Calculated properties

Within r2SCAN, cubic PdAsP (P2_13) is found to have a net spin moment of 0.00 Bohr magnetons per atom.

triclinic VMnCsO4 (P1) was studied in r²SCAN+U, where its net spin moment equals 0.00 Bohr magnetons per atom.

Within r2SCAN, trigonal IrSeBr (P-3m1) is found to have a net spin moment of 0.00 Bohr magnetons per atom.

hexagonal RuMoB (P-62m) was studied in r2SCAN, where its net spin moment equals 0.13 Bohr magnetons per atom.